DFT results

1. SiHCl3* → SiCl3* + H* on Br-precovered, Si-terminated tetragonal MoSi2(112) (6.5 Br/nm²), lateral cell area: 1.24 nm²: rev-vdW-DF2 (remark: the layer has a lower arrangement that the search missed; the surface itself rearranges; counts from the reactant's rearranged layer; the top may be too high, as its layer is in a higher form than the reactant's) silicon-hydrogen distance in the activated complex (bond being broken) 1.88 Å, magnitude of the TS imaginary frequency with the slab atoms held fixed 198 1/cm, net adsorbate charge at the transition state from Bader analysis -0.36 e, zero-point energy correction to the forward activation energy -0.07 eV
2. surface reaction Si2H6* → SiH3SiH2* + H* over CoSi(100) (Co/Si termination) at an acac coverage of 2.6 per nm², 1.56 nm² cell, acac: acetylacetonate: rev-vdW-DF2 silicon-hydrogen distance in the activated complex (bond being broken) 2.62 Å, magnitude of the TS imaginary frequency with the slab atoms held fixed 457 1/cm, net adsorbate charge at the transition state from Bader analysis -0.32 e, zero-point energy correction to the forward activation energy -0.02 eV
3. step Si3H8* → SiH3SiH2SiH2* + H* on EtCp-precovered NiSi(111) (Ni/Si termination, 1.9 EtCp nm⁻²), lateral cell area: 1.54 nm²: rev-vdW-DF2 (remark: a lower path, on which other bonds change too, may exist) silicon-hydrogen distance in the activated complex (bond being broken) 1.62 Å, magnitude of the TS imaginary frequency with the slab atoms held fixed 255 1/cm, net adsorbate charge at the transition state from Bader analysis -0.46 e, zero-point energy correction to the forward activation energy -0.05 eV
4. Si3H8_ads + Br_ads → SiH3SiH2SiH2_ads + HBr_ads on the Si-terminated tetragonal WSi2(112) surface pre-covered by 6.4 bromine atoms per square nanometre, lateral cell area: 1.24 nm²: rev-vdW-DF2 (remark: the layer has a lower arrangement that the search missed; the barrier may be too high, as the path starts above the reactants' lowest state; the surface itself rearranges; the layer rearranges into a higher form than its reference, and a lower one may exist) silicon-hydrogen distance in the activated complex (bond being broken) 1.80 Å, d_TS(H-Br), forming bond 1.77 Å, magnitude of the TS imaginary frequency with the slab atoms held fixed 562 1/cm, net adsorbate charge at the transition state from Bader analysis -0.18 e, zero-point energy correction to the forward activation energy -0.08 eV
5. SiH2Cl2* dissociation into SiHCl2* and H* on Si-terminated NbSi2(10-12) with 16.9 preadsorbed Nb atoms per nm², lateral cell area: 1.53 nm²: rev-vdW-DF2 (remark: the layer has a lower arrangement that the search missed; the barrier may be far too high, as the path may not begin at the reactant's lowest pose; the surface itself rearranges; the layer rearranges into a lower form than its reference; the layer is metastable; the saddle is mainly another motion than the bond's breaking; a reactant or product has no intact minimum; further bonds break past the saddle) silicon-hydrogen distance in the activated complex (bond being broken) 1.49 Å, magnitude of the TS imaginary frequency with the slab atoms held fixed 66 1/cm, net adsorbate charge at the transition state from Bader analysis -0.21 e, zero-point energy correction to the forward activation energy 0.00 eV
6. reaction SiH(CH3)3* → Si(CH3)3* + H* on Ir(111) precovered with 1.9 hfac per nm², 1.61 nm² cell, hfac: hexafluoroacetylacetonate: rev-vdW-DF2 silicon-hydrogen distance in the activated complex (bond being broken) 1.71 Å, magnitude of the TS imaginary frequency with the slab atoms held fixed 19 1/cm, net adsorbate charge at the transition state from Bader analysis 0.37 e, zero-point energy correction to the forward activation energy 0.01 eV
7. SiH2I2* dissociation into SiHI2* and H* on Si-terminated Mo3Si(110) with 17.0 preadsorbed O atoms per nm², lateral cell area: 1.35 nm²: rev-vdW-DF2 (remark: the layer has a lower arrangement that the search missed; the barrier may be too high, as the path starts above the reactants' lowest state; the saddle has no imaginary mode on a rigid slab; the surface itself rearranges; counts from the reactant's rearranged layer; the top may be too high, as its layer is in a higher form than the reactant's; the search may have missed a lower arrangement of the layer; may include a further rebuilding of the surface; the saddle is mainly another motion than the bond's breaking) silicon-hydrogen distance in the activated complex (bond being broken) 1.71 Å, net adsorbate charge at the transition state from Bader analysis 0.03 e, zero-point energy correction to the forward activation energy -0.06 eV
8. SiH4* dissociation to SiH3* and H* on CH3-precovered (10.3 nm⁻²), Si-terminated C54-TiSi2(111), lateral cell area: 1.36 nm²: rev-vdW-DF2 (remark: the layer has a lower arrangement that the search missed; the surface itself rearranges; may include a further rebuilding of the surface) silicon-hydrogen distance in the activated complex (bond being broken) 1.69 Å, magnitude of the TS imaginary frequency with the slab atoms held fixed 234 1/cm, net adsorbate charge at the transition state from Bader analysis -0.34 e, zero-point energy correction to the forward activation energy 0.01 eV